How well do first-principles methods describe Co4Nb4Si7 (I4/mmm)?

Lattice constant c: lab: 4.981 Å (Co4Zr4Ge7 type) | calculated: PBE 4.993 Å
Lattice constant a: lab: 12.557 Å (Co4Zr4Ge7 type) | calculated: PBE 12.58 Å